{"formula": "TiIn", "sg": "P4/mmm, no. 123", "xc": "DFT-PBEsol", "calculated band gap [eV]": 0.00}
{"formula": "Ca3Al3Sn2NbO14", "sg": "P321, no. 150", "xc": "DFT-HSE06", "calculated band gap [eV]": 4.78}
{"formula": "CsRbAgAs", "sg": "P21/m, no. 11", "xc": "TASK", "calculated band gap [eV]": 2.04}
{"formula": "GaAl5P5As", "sg": "P3m1, no. 156", "xc": "DFT (LDA)", "calculated band gap [eV]": 1.15}
{"formula": "Si4CSn2Ge", "sg": "P1, no. 1", "case": "ordered, space group Cm, 100% unlike pairs", "xc": "HISS", "calculated band gap [eV]": 0.00}
{"formula": "C6H4S4", "sg": "P21/c, no. 14", "case": "under an applied pressure of 4.5 GPa", "xc": "HISS", "calculated band gap [eV]": 2.12}
{"formula": "ZrGeO4", "sg": "P4/nbm, no. 125", "case": "under biaxial strain of +2% in the (001) plane", "xc": "DFT-PBEsol", "calculated band gap [eV]": 3.35}
{"formula": "Sc4P2SbAsO16", "sg": "Immm", "case": "+1.2% uniaxial strain along [010]", "xc": "DFT-PBEsol", "calculated band gap [eV]": 0.90}
{"formula": "SnGeO4", "case": "isolated sheet", "xc": "DFT-r2SCAN", "calculated band gap [eV]": 3.55}
{"formula": "CeGa", "sg": "Pm-3m, no. 221", "xc": "DFT-r2SCAN", "calculated band gap [eV]": 0.00}
{"formula": "CdZn3S3Se", "sg": "Cm, no. 8", "xc": "GW (G0W0@HSE06)", "calculated band gap [eV]": 3.12}
{"formula": "Mn6GaGe", "sg": "P4/mmm", "case": "+1% biaxial strain in the (100) plane", "xc": "DFT-r2SCAN", "calculated band gap [eV]": 0.00}
{"formula": "CuAl8", "sg": "I4/mmm, no. 139", "case": "under biaxial strain of +2% in the (001) plane", "xc": "HSEsol", "calculated band gap [eV]": 0.00}
{"formula": "TaRh2Al", "sg": "P4/mmm, no. 123", "xc": "DFT-r2SCAN", "calculated band gap [eV]": 0.00}
{"formula": "Ti3Pd2PtIn3", "sg": "P-62m, no. 189", "case": "+3.6% axial strain in the [0001] direction", "xc": "DFT-HSE06", "calculated band gap [eV]": 0.00}
{"formula": "Zn2In2S5", "sg": "R3m", "case": "-2.25% biaxial strain in the (11-20) plane, other dimensions held", "xc": "rev-vdW-DF2", "calculated band gap [eV]": 0.24, "lab value": "unstrained Zn2In2S5 (IIIa, R3m): band gap 2.7 eV (300 K, direct, E perpendicular to c, absorption)"}
{"formula": "Y2Hf2Ir3", "sg": "R-3m, no. 166", "xc": "DFT-HSE06", "calculated band gap [eV]": 0.00}
{"formula": "La3B2C2As2", "sg": "C2/m", "xc": "HSE12", "calculated band gap [eV]": 0.00}
{"formula": "Sc2Pt8P", "sg": "P4/mmm, no. 123", "xc": "N12", "calculated band gap [eV]": 0.00}
{"formula": "In3S4", "sg": "Cmmm, no. 65", "case": "-2% axial strain in the [010] direction", "xc": "vdW-DF-cx", "calculated band gap [eV]": 0.00}
{"formula": "ZnTe", "sg": "Pnma", "case": "at 0.5 GPa", "xc": "DFT-PBEsol", "calculated band gap [eV]": 0.89, "lab value": "ZnTe (cubic, F-43m) at ambient pressure: band gap 2.26 eV (300 K)"}
{"formula": "In2BiSb", "sg": "P21/m, no. 11", "case": "under biaxial strain of +0.75% in the (100) plane", "xc": "DFT-PBEsol", "calculated band gap [eV]": 0.00}
{"formula": "SrMgPd2Cd", "sg": "I-4m2", "xc": "r2SCAN+SOC", "calculated band gap [eV]": 0.00}
{"formula": "Li6Sr4TaNbN8", "sg": "C2, no. 5", "xc": "DFT-r2SCAN", "calculated band gap [eV]": 3.06}